Simulation summary

At the r²SCAN+rVV10 level, InZnCdOF5 (Cmm2) (remark: or more) shows a hole mass in the heaviest direction of 50 mₑ.